Simulation summary

* Cr2VTiN4 (Pmmm, No. 47): r2SCAN mean density of states in a window of roughly ±0.2 eV centred on E_F 0.545 states/eV per atom, spin polarization near the Fermi level 54.41 %, maximum site-projected spin moment 2.793 μ_B